Calculated properties

crystal  case  theory  remark  result
glassy La2Si2O7  reaction La-O + HBr → La-Br + H-O of one molecule with one La-O bond, typical La–O bond of 2.52 Å, with 8 O around the attacked La and 1 Si plus 3 La on the leaving O, at angles of 96°, 113° and 125° to the bond, bare site  r2SCAN+rVV10  a learned potential made the glass  Bader effective charge of the La being attacked 2.25 e; leaving O Bader charge -1.56 e
glassy LaAlO3  reaction La-O + CH3OH → La-OCH3 + H-O of one molecule with one La-O bond, at one 2.79 Å bond picked for a low transition state, with the attacked La bonded to 6 O, and the leaving O to 4 La at angles of 87°, 127° and 130° to the bond, in the product  r2SCAN+rVV10  a learned potential made the glass; other bonds change too; the molecule falls apart with no barrier; the attacked bond doesn't fully break  Bader effective charge of the La being attacked 2.12 e; leaving O Bader charge -1.38 e; AIM charge on the oxygen atom from the reactant molecule -1.35 e; Bader charge of the transferred hydrogen 0.62 e